RPBE predicts that bismuth cluster containing 4 atoms, supported on cobalt(0001) (most stable horizontal arrangement) has a smallest Bi-Bi separation within the cluster of 3.23 angstrom, a nearest-neighbour distance to surface Co of 2.62 angstrom, a cluster net charge from Bader analysis of 0.37 e, a net spin magnetisation of the cluster by Hirshfeld partitioning of 0.2 μ_B and a binding energy of the cluster to the surface, relative to the free cluster in the same frozen geometry (positive if bound) of 7.09 eV.